First-principles data

At the GGA-PBE level, Ca₂WMoO₈ (calcium tungsten molybdenum oxide) (C2) (-0.5% biaxial strain parallel to (010)) shows a lattice constant a of 11.39 Å, a lattice constant b of 6.612 Å, a lattice constant c of 4.946 Å, a density of 4.744 g/cm³, a mean distance to the nearest neighbour of 1.911 Å and a shortest distance from O to its first shell of neighbours of 1.761 Å.

At the PET-MAD-S 1.6 (machine-learned potential) level, TaNb3N4 (Pmm2) shows a lowest optical phonon at the zone centre (negative if imaginary) of 140.4 cm⁻¹.

According to GFN1-xTB (tight binding), InGa₂P₃ (indium gallium phosphide) (P6₃mc) has a volume of 23.5 Å³/atom.

According to GGA-PBEsol, CuZnAs (copper zinc arsenide) (F-43m) (-1% biaxial strain parallel to (001)) has a density of 6.914 g/cm³, a mean distance to the nearest neighbour of 2.515 Å, a shortest distance from As to its first shell of neighbours of 2.515 Å, a longest distance from As to its first shell of neighbours of 2.515 Å and a strain normal to the (001) plane of 1.653 %.